When Mn_Ga–Li_i in wurtzite gallium(III) nitride (charge +1, spin 2, about C1 symmetry, nucleus: Ga with 4 N at 1.88 to 2.00 Å and 1 Li at 2.33 Å, 3.39 Å from the atom with the most spin) is calculated with r²SCAN on HSE06 geometries (remark: the isotropic part lacks core polarization; in a test radical the isotropic part was over 25% off the all-electron value), the ⁶⁹Ga isotropic hyperfine coupling is 27.3 MHz and the axial hyperfine coupling constant b of ⁶⁹Ga (with A∥ = a + 2b) is 1.63 MHz.